Simulation summary

r2SCAN+rVV10 predicts that C4N5S3 [P-1] has a band-gap shift per unit pressure of -62.0 meV/GPa, a calculated dE_g/d ln V of 0.93 eV, a calculated volume deformation potential of the minimum direct band gap of 0.87 eV, a log-log slope of magnetic moment versus volume of 1.07 and a B of 15.1 GPa.
r²SCAN predicts that Ti₄Rb₂H₃F₂₁ [P1̄] has a band-gap shift per unit pressure of -77.0 meV/GPa, a calculated dE_g/d ln V of 0.85 eV, a calculated volume deformation potential of the minimum direct band gap of 0.81 eV and a B of 11.1 GPa.
r2SCAN+rVV10 gives Fe₄Te₃S [P4mm] a band-gap shift per unit pressure of -71.5 meV/GPa, a calculated dE_g/d ln V of 1.68 eV, a calculated volume deformation potential of the minimum direct band gap of 1.67 eV, a log-log slope of magnetic moment versus volume of 0.22 and a B of 23.5 GPa.
r²SCAN gives BaSiTeO₆ [P312] a band-gap shift per unit pressure of 46.1 meV/GPa, a calculated dE_g/d ln V of -5.09 eV, a calculated volume deformation potential of the minimum direct band gap of -5.87 eV and a B of 110 GPa.
r2SCAN+rVV10 predicts that lithium guanidinate [P2₁/c] has a band-gap shift per unit pressure of 136 meV/GPa, a calculated dE_g/d ln V of -4.43 eV, a calculated volume deformation potential of the minimum direct band gap of -4.87 eV and a B of 32.6 GPa.
r2SCAN+U predicts that Sr3Cr2HfO9 [C2] has a band-gap shift per unit pressure of -0.5 meV/GPa, a calculated dE_g/d ln V of 0.08 eV, a calculated volume deformation potential of the minimum direct band gap of 0.03 eV, a log-log slope of magnetic moment versus volume of 0.50 and a B of 178 GPa.
r2SCAN+U gives cubic perovskite potassium nickel trifluoride a band-gap shift per unit pressure of 13.4 meV/GPa, a calculated dE_g/d ln V of -1.16 eV, a calculated volume deformation potential of the minimum direct band gap of -1.25 eV, a log-log slope of magnetic moment versus volume of 0.06 and a B of 86.0 GPa. Experimentally, it has a bulk modulus of 85.07 GPa (perovskite, 298 K, adiabatic, ultrasonic pulse).
r²SCAN gives HgCu₂SiS₄ [I4̄2m] a band-gap shift per unit pressure of 44.6 meV/GPa, a calculated dE_g/d ln V of -3.60 eV, a calculated volume deformation potential of the minimum direct band gap of -3.60 eV and a B of 80.7 GPa.
r²SCAN predicts that CaYAgSe2S [Cmcm] has a band-gap shift per unit pressure of -28.7 meV/GPa, a calculated dE_g/d ln V of 1.58 eV, a calculated volume deformation potential of the minimum direct band gap of 1.08 eV and a B of 54.9 GPa.
r²SCAN predicts that LaLi₃As₂ [P3̄m1] has a band-gap shift per unit pressure of -32.1 meV/GPa, a calculated dE_g/d ln V of 1.72 eV, a calculated volume deformation potential of the minimum direct band gap of 1.77 eV and a B of 53.7 GPa.
r²SCAN gives BiCaBaSbO₆ [P222] a band-gap shift per unit pressure of 7.6 meV/GPa, a calculated dE_g/d ln V of -0.98 eV, a calculated volume deformation potential of the minimum direct band gap of -1.99 eV and a B of 130 GPa.
r²SCAN predicts that CuAs2O6 [C2/m] has a band-gap shift per unit pressure of -18.3 meV/GPa, a calculated dE_g/d ln V of 2.51 eV, a calculated volume deformation potential of the minimum direct band gap of 2.54 eV, a log-log slope of magnetic moment versus volume of -0.03 and a B of 137 GPa.
r²SCAN gives BaSrV4N8 [P-31m] a band-gap shift per unit pressure of 13.0 meV/GPa, a calculated dE_g/d ln V of -1.20 eV, a calculated volume deformation potential of the minimum direct band gap of -1.13 eV and a B of 92.5 GPa.
r2SCAN+U predicts that Ca₂MnO₇P [Cm] has a band-gap shift per unit pressure of 34.8 meV/GPa, a calculated dE_g/d ln V of -2.48 eV, a calculated volume deformation potential of the minimum direct band gap of -2.44 eV, a log-log slope of magnetic moment versus volume of -0.16 and a B of 71.2 GPa.
r²SCAN gives Bi₂RhCoZr₂ [Pm] a band-gap shift per unit pressure of 3.7 meV/GPa, a calculated dE_g/d ln V of -0.49 eV, a calculated volume deformation potential of the minimum direct band gap of -0.62 eV and a B of 132 GPa.
r2SCAN+rVV10 predicts that C4H3KN2O4 [C2/c] has a band-gap shift per unit pressure of -26.3 meV/GPa, a calculated dE_g/d ln V of 0.41 eV, a calculated volume deformation potential of the minimum direct band gap of 0.61 eV and a B of 15.5 GPa.
r²SCAN gives Ga₃In₂La₃O₁₂ [Ia3̄d] a band-gap shift per unit pressure of 33.0 meV/GPa, a calculated dE_g/d ln V of -4.93 eV, a calculated volume deformation potential of the minimum direct band gap of -4.93 eV and a B of 149 GPa.
r²SCAN gives NbTaScO₆ [P4₂nm] a band-gap shift per unit pressure of -4.1 meV/GPa, a calculated dE_g/d ln V of 0.91 eV, a calculated volume deformation potential of the minimum direct band gap of 0.50 eV, a log-log slope of magnetic moment versus volume of 0.34 and a B of 223 GPa.
r²SCAN gives CaSr₂BN₃ [P4/mmm] a band-gap shift per unit pressure of 34.4 meV/GPa, a calculated dE_g/d ln V of -2.59 eV, a calculated volume deformation potential of the minimum direct band gap of -2.66 eV and a B of 75.1 GPa.
r²SCAN gives Zn₃SmP₃ [P6₃/mmc] (remark: 4f levels left out) a band-gap shift per unit pressure of -30.8 meV/GPa, a calculated dE_g/d ln V of 2.51 eV, a calculated volume deformation potential of the minimum direct band gap of 0.42 eV and a B of 81.5 GPa.
r2SCAN+rVV10 gives C₁₀H₁₀Cl₂ [P2₁] a band-gap shift per unit pressure of -131 meV/GPa, a calculated dE_g/d ln V of 1.62 eV, a calculated volume deformation potential of the minimum direct band gap of 1.03 eV and a B of 12.4 GPa.
r2SCAN+U gives Cu5FeO8 [F-43m] a band-gap shift per unit pressure of 1.8 meV/GPa, a calculated dE_g/d ln V of -0.34 eV, a calculated volume deformation potential of the minimum direct band gap of -1.14 eV, a log-log slope of magnetic moment versus volume of 0.16 and a B of 191 GPa.
r2SCAN+rVV10 predicts that C₅H₁₁NNiO₇S [P2₁] has a band-gap shift per unit pressure of 40.5 meV/GPa, a calculated dE_g/d ln V of -1.04 eV, a calculated volume deformation potential of the minimum direct band gap of -1.19 eV, a log-log slope of magnetic moment versus volume of -0.02 and a B of 25.8 GPa.
r2SCAN+rVV10 predicts that ThInLiBr₆ [P3̄1c] has a band-gap shift per unit pressure of -315 meV/GPa, a calculated dE_g/d ln V of 4.81 eV, a calculated volume deformation potential of the minimum direct band gap of 4.81 eV and a B of 15.2 GPa.
r²SCAN predicts that Ca11Fe2N10 [Cm] has a band-gap shift per unit pressure of -68.9 meV/GPa, a calculated dE_g/d ln V of 3.97 eV, a calculated volume deformation potential of the minimum direct band gap of 3.97 eV, a log-log slope of magnetic moment versus volume of 0.24 and a B of 57.6 GPa.
r2SCAN+rVV10 gives Zr₃HfSe₈ [R3̄m] a band-gap shift per unit pressure of -116 meV/GPa, a calculated dE_g/d ln V of 3.11 eV, a calculated volume deformation potential of the minimum direct band gap of 3.11 eV and a B of 26.8 GPa.
r²SCAN gives Rh₂MnNa₂S₆ [C2/m] a band-gap shift per unit pressure of 26.0 meV/GPa, a calculated dE_g/d ln V of -1.27 eV, a calculated volume deformation potential of the minimum direct band gap of -1.19 eV, a log-log slope of magnetic moment versus volume of 0.42 and a B of 49.0 GPa.
r²SCAN predicts that SnPtO₄ [I4₁md] has a band-gap shift per unit pressure of 23.7 meV/GPa, a calculated dE_g/d ln V of -5.42 eV, a calculated volume deformation potential of the minimum direct band gap of -5.47 eV and a B of 229 GPa.
r2SCAN+U predicts that infinite-layer FeSrO₂ has a band-gap shift per unit pressure of -22.5 meV/GPa, a calculated dE_g/d ln V of 2.45 eV, a calculated volume deformation potential of the minimum direct band gap of 2.87 eV, a log-log slope of magnetic moment versus volume of 0.10 and a B of 109 GPa.
r²SCAN predicts that Sr2AgMoO6 [P21/c] has a band-gap shift per unit pressure of -5.3 meV/GPa, a calculated dE_g/d ln V of 0.62 eV, a calculated volume deformation potential of the minimum direct band gap of 0.07 eV, a log-log slope of magnetic moment versus volume of 0.28 and a B of 118 GPa.
r2SCAN+U predicts that Co3TeO6 [R3] has a band-gap shift per unit pressure of 16.8 meV/GPa, a calculated dE_g/d ln V of -2.83 eV, a calculated volume deformation potential of the minimum direct band gap of -2.81 eV, a log-log slope of magnetic moment versus volume of 0.05 and a B of 168 GPa.
r²SCAN gives Zn₂CuSeO₆ [C2/c] a band-gap shift per unit pressure of 19.7 meV/GPa, a calculated dE_g/d ln V of -3.11 eV, a calculated volume deformation potential of the minimum direct band gap of -2.95 eV, a log-log slope of magnetic moment versus volume of -0.02 and a B of 157 GPa.